When the reaction InCl3(g) → InCl2* + Cl* (dissociative adsorption; the two halves go to neighbouring atoms of two dimers in one row) at whichever two nearby dimer atoms give the lowest path (bare Si and bare Si) on unpassivated, adsorbate-free Si(001) surface, 2×1 (2.36 nm² cell) is calculated with RPBE//r²SCAN+rVV10 (remark: r2SCAN+rVV10 missed its lab check on barriers; a barrierless path may exist; a higher saddle may lie on the way; a lower path may exist; a state with two lone dangling bonds may have a lower, spin-polarized form; its electronic state is in doubt; other bonds change too; the saddle covers only a later part of the step; the saddle covers only part of the step; the saddle may be that of another motion), the energy barrier of the reverse step is 0.06 eV.